Calculated properties

Q: What does r2SCAN+rVV10 give for monoclinic La₂Si₂O₇ (011)/cubic MgS (100)?
A: The work of separation W_sep is 0.615 J/m2, the shortest interatomic distance across the interface is 2.01 Å and the interfacial dipole is -2.18 eV.

Q: What does r2SCAN+rVV10 give for cubic Ta (110)/rhombohedral RbDyO₂ (0001) (remark: this method failed a lab check: work of separation)?
A: The work of separation W_sep is 0.454 J/m2.

Q: What does r2SCAN+rVV10 give for hexagonal MoSe₂ (0001)/tetragonal ZrSiO₄ (100)?
A: The work of separation W_sep is 0.402 J/m2, the shortest interatomic distance across the interface is 2.97 Å and the interfacial dipole is -0.230 eV.

Task: estimate the r2SCAN+rVV10 result for hexagonal Mo₂GaC (0001)/cubic AcH₂ (111).
Answer: work of separation W_sep 2.58 J/m2, shortest interatomic distance across the interface 1.83 Å and interfacial contact potential 2.33 eV

Task: estimate the r2SCAN+rVV10 result for tetragonal NdOCl (001)/cubic Ag₃PO₄ (100).
Answer: work of separation W_sep 1.08 J/m2, shortest interatomic distance across the interface 2.46 Å and interfacial dipole 0.506 eV

Task: estimate the r2SCAN+rVV10 result for hexagonal MnTe (112̄0)/trigonal HfS₂ (0001).
Answer: work of separation W_sep 0.267 J/m2, shortest interatomic distance across the interface 3.74 Å and interfacial dipole -0.263 eV

Q: What does r2SCAN+rVV10 give for hexagonal Sc₂O₂S (0001)/rhombohedral Al₂O₃ (0001)?
A: The work of separation W_sep is 1.40 J/m2, the shortest interatomic distance across the interface is 1.81 Å and the interfacial dipole is -0.786 eV.

Task: estimate the r2SCAN+rVV10 result for orthorhombic BaTiO₃ (010)/cubic ZnS (100).
Answer: work of separation W_sep 1.26 J/m2, shortest interatomic distance across the interface 1.91 Å and interfacial dipole -2.01 eV

Q: What does r2SCAN+rVV10 give for hexagonal Y₅Si₃ (101̄0)/tetragonal Ba₂HfS₄ (110) (remark: this method failed a lab check: work of separation)?
A: The work of separation W_sep is 1.46 J/m2.

Q: What does r2SCAN+rVV10 give for cubic ZnGa₂O₄ (110)/cubic RbAu (110)?
A: The work of separation W_sep is 1.18 J/m2, the shortest interatomic distance across the interface is 2.45 Å and the interfacial dipole is 1.76 eV.

Task: estimate the r2SCAN+rVV10 result for Ag(111) on V2C(111) (ζ-Fe2N structure).
Answer: work of separation W_sep 2.36 J/m2, adhesion energy Wad (capped at twice the metal's surface energy) 2.36 J/m2, equilibrium wetting angle θeq 24.8 deg and interfacial distance 1.66 Å

Q: What does r2SCAN+rVV10 give for two-layer PbSb₂Te₄ (remark: this method failed a lab check: work of separation)?
A: The ideal work of separation is 0.319 J/m2.

Task: estimate the r2SCAN+rVV10 result for tetragonal CoPt (101)/hexagonal SrAgP (101̄0) (remark: this method failed a lab check: work of separation).
Answer: work of separation W_sep 1.60 J/m2

Q: What does r2SCAN+rVV10 give for Fm-3m LaH2(111) on Pm-3m TbMg(111)?
A: The work of separation W_sep is 1.32 J/m2, the shortest interatomic distance across the interface is 2.18 Å and the interfacial contact potential is -0.215 eV.

Q: What does r2SCAN+rVV10 give for orthorhombic BaCu₂S₂ (001)/tetragonal AlInAs₂ (100) [zincblende (110)]?
A: The work of separation W_sep is 1.34 J/m2, the shortest interatomic distance across the interface is 2.23 Å and the interfacial dipole is 0.419 eV.

Task: estimate the r2SCAN+rVV10 result for hexagonal CrSb (101̄1)/orthorhombic ZrPtGe (001).
Answer: work of separation W_sep 2.71 J/m2, shortest interatomic distance across the interface 2.61 Å and interfacial contact potential -1.03 eV

Q: What does r2SCAN+rVV10 give for P42/nmc ZrO2(001) on Fd-3m Ca2Nb2O7(110), fit 2?
A: The work of separation W_sep is 1.15 J/m2, the shortest interatomic distance across the interface is 1.99 Å and the interfacial dipole is 1.23 eV.

Q: What does r2SCAN+rVV10 give for hexagonal Nd (0001)/orthorhombic RuAl₂ (111) (remark: this method failed a lab check: work of separation)?
A: The work of separation W_sep is 2.57 J/m2.

Q: What does r2SCAN+rVV10 give for cubic AlAs (110)/rhombohedral SrZrN₂ (101̄4)?
A: The work of separation W_sep is 0.980 J/m2, the shortest interatomic distance across the interface is 1.89 Å and the interfacial dipole is 2.60 eV.

Q: What does r2SCAN+rVV10 give for hexagonal Zr (101̄1)/cubic SrZrO₃ (110) (remark: this method failed a lab check: work of separation)?
A: The work of separation W_sep is 2.12 J/m2.

Q: What does r2SCAN+rVV10 give for tetragonal CaO₂ (001)/cubic RuGe (100)?
A: The work of separation W_sep is 2.71 J/m2, the shortest interatomic distance across the interface is 1.81 Å and the interfacial dipole is 0.0229 eV.

Task: estimate the r2SCAN+rVV10 result for orthorhombic La₂TiO₅ (001)/tetragonal Ga₂AsP (100) [zincblende (110)].
Answer: work of separation W_sep 1.38 J/m2, shortest interatomic distance across the interface 1.87 Å and interfacial dipole -2.21 eV

Q: What does r2SCAN+rVV10 give for hexagonal BeO (101̄0)/hexagonal AlN (101̄0)?
A: The work of separation W_sep is 1.25 J/m2, the shortest interatomic distance across the interface is 1.69 Å and the interfacial dipole is -0.204 eV.

Task: estimate the r2SCAN+rVV10 result for Fm-3m Al(111) on R-3 MgTiO3(01-12), fit 3 (remark: this method failed a lab check: work of separation).
Answer: work of separation W_sep 1.25 J/m2

Q: What does r2SCAN+rVV10 give for cubic HfMo₂ (100)/monoclinic CoGe (001)?
A: The work of separation W_sep is 5.20 J/m2, the shortest interatomic distance across the interface is 2.43 Å and the interfacial contact potential is -0.236 eV.

Q: What does r2SCAN+rVV10 give for hexagonal MgTe (101̄0)/hexagonal CdSe (112̄0)?
A: The work of separation W_sep is 0.447 J/m2, the shortest interatomic distance across the interface is 2.56 Å and the interfacial dipole is 0.134 eV.

Q: What does r2SCAN+rVV10 give for rhombohedral KDyS₂ (0001)/tetragonal KN₃ (100)?
A: The work of separation W_sep is 0.375 J/m2, the shortest interatomic distance across the interface is 2.77 Å and the interfacial dipole is -2.10 eV.

Task: estimate the r2SCAN+rVV10 result for Pm-3m LaB6(111) on P-6m2 WC(11-20).
Answer: work of separation W_sep 3.31 J/m2, shortest interatomic distance across the interface 1.66 Å and interfacial contact potential -0.841 eV

Task: estimate the r2SCAN+rVV10 result for Al(111) on Al2O3(0001) (corundum structure) (remark: this method failed a lab check: a work of adhesion's change between two substrates).
Answer: work of separation W_sep 0.910 J/m2, adhesion energy Wad (capped at twice the metal's surface energy) 0.911 J/m2 and equilibrium wetting angle θeq 96.6 deg
Measurements on Al on Al2O3 find a work of adhesion of 0.95 J/m² (liquid metal, at metal's melting point).

Q: What does r2SCAN+rVV10 give for cubic Au (111)/orthorhombic MgGeN₂ (100) (remark: this method failed a lab check: work of separation)?
A: The work of separation W_sep is 1.57 J/m2.

Q: What does r2SCAN+rVV10 give for Fm-3m Co2MnGa(110) on F-43m GaAs(110) (remark: this method failed a lab check: work of separation)?
A: The work of separation W_sep is 2.28 J/m2.

Task: estimate the r2SCAN+rVV10 result for cubic PbS (100)/cubic ZnS (110).
Answer: work of separation W_sep 0.360 J/m2, shortest interatomic distance across the interface 2.35 Å and interfacial dipole -0.802 eV